Computed values

* Ga$_{6}$SSe$_{2}$Te$_{3}$, two-dimensional structure, uniaxially strained by +6% along a shortest lattice vector: PBE mean nearest-neighbour (NN) spacing 2.524 Å, geometric thickness (center to center of the outermost atoms) 4.864 Å, shortest Te–neighbor distance in the first coordination shell 2.668 Å, maximum first-shell Te–neighbour separation r$_{max}$ 2.701 Å, resulting in-plane strain in the transverse direction -1.008 %
* nitratine (sodium nitrate), +2.25% shear deformation between [0001] and [11$\bar{2}$0]: PBEsol mean nearest-neighbour (NN) spacing 1.483 Å, shortest Na–neighbor distance in the first coordination shell 2.380 Å, maximum first-shell Na–neighbour separation r$_{max}$ 2.426 Å
* monoclinic As$_{2}$Br$_{2}$MnV [Pm], +3% shear deformation between [010] and [001]: PBEsol mean nearest-neighbour (NN) spacing 2.435 Å, shortest As–neighbor distance in the first coordination shell 2.373 Å, maximum first-shell As–neighbour separation r$_{max}$ 2.432 Å
* zinc blende indium arsenide [F$\bar{4}$3m], +1.5% [111] uniaxial strain, lateral dimensions fixed: LDA mean nearest-neighbour (NN) spacing 2.620 Å, shortest In–neighbor distance in the first coordination shell 2.620 Å, maximum first-shell In–neighbour separation r$_{max}$ 2.632 Å